Computed values

## indium aluminum antimonide In$_{4}$Al$_{3}$Sb$_{7}$ (Cm), neutral V$_{\mathrm{Sb}}$ center (site 3 of 7), relative to the pure elements, supercell of 42 atoms
mBEEF results
remark: doubtful: it includes the strain energy of another functional's geometry
formation energy: 3.69 eV

## ordered Zr$_{0.75}$Ti$_{0.25}$Se$_{0.25}$Te$_{1.75}$ (P3m1), neutral Se$_{\mathrm{Te}}$ center (site 7 of 7), relative to the pure elements, supercell of 36 atoms
r2SCAN+D3(BJ) results
formation energy: -0.45 eV

## indium aluminum phosphide In$_{2}$AlP$_{3}$ (Pm), neutral P$_{\mathrm{Al}}$ center (site 2 of 2), relative to the pure elements, supercell of 24 atoms
LDA results
remark: doubtful: it includes the strain energy of another functional's geometry
formation energy: 2.81 eV

## iron cobalt germanide Fe$_{4}$CoGe$_{2}$ (R-3m), neutral Ge$_{\mathrm{Fe}}$ center (next to 1 Co, 9 Fe and 4 Ge), relative to the pure elements, supercell of 28 atoms
MACE-MPA-0 (machine-learned potential) results
formation energy: 0.72 eV

## Zr5BSn3 (P63/mcm), neutral Sn vacancy, 36-atom cell, from the pure elements
MACE-MPA-0 (machine-learned potential) results
formation energy: 3.31 eV

## cubic CsCdCl3 (Pm-3m), neutral Cd vacancy, 40-atom cell, from the pure elements
HSE results
remark: doubtful: it includes the strain energy of another functional's geometry
formation energy: 6.33 eV

## zirconium gallium selenide ZrGaSe (P4/nmm), neutral Ga$_{\mathrm{Zr}}$ center, relative to the pure elements, supercell of 24 atoms
r2SCAN-L results
remark: doubtful: it includes the strain energy of another functional's geometry
formation energy: 3.27 eV

## TiTa3W2N6 (P3m1), neutral N vacancy (site 1 of 6), 48-atom cell, from the pure elements
r²SCAN results
formation energy: 4.47 eV

## intermetallic YNiZn$_{11}$ (P-1), neutral V$_{\mathrm{Zn}}$ center (next to 2 Ni and 8 Zn), relative to the pure elements, supercell of 26 atoms
MS1 results
remark: doubtful: it includes the strain energy of another functional's geometry
formation energy: 1.28 eV

## intermetallic Ba$_{2}$SrPd$_{4}$Sn$_{3}$ (P-4m2), neutral V$_{\mathrm{Pd}}$ center (site 2 of 3), relative to the pure elements, supercell of 30 atoms
GGA-PBEsol results
formation energy: 1.25 eV

## yttrium tantalum germanide YTaGe (I4/mmm), neutral Ge$_{\mathrm{Ta}}$ center, relative to the pure elements, supercell of 30 atoms
GGA-PBEsol results
formation energy: -0.02 eV

## intermetallic NiAgCu$_{4}$Al$_{2}$ (R3m), neutral Al$_{\mathrm{Cu}}$ center (next to 3 Ag, 6 Al, 2 Cu and 3 Ni), relative to the pure elements, supercell of 32 atoms
GGA-PBEsol results
formation energy: -0.63 eV